BaCu2TiS4 (space group I222) | DFT-r2SCAN | shortest Cu–S distance 2.17 angstrom | shortest Ti–S distance 2.28 angstrom | shortest Ba–S distance 3.28 angstrom
Ge1 I8 In3 Na3 (space group R-3m) | r2SCAN+rVV10 | shortest Ge–I distance 3.05 angstrom | shortest Na–I distance 3.18 angstrom | shortest In–I distance 3.44 angstrom
Cu2 Hf1 Pt8 (space group C2/m) | DFT-r2SCAN | shortest Pt–Cu distance 2.69 angstrom | shortest Hf–Pt distance 2.77 angstrom
Li1 Te2 Tl1 Zn1 (space group C2/m) | r2SCAN+rVV10 | shortest Zn–Te distance 2.65 angstrom | shortest Li–Te distance 2.72 angstrom | shortest Tl–Te distance 3.41 angstrom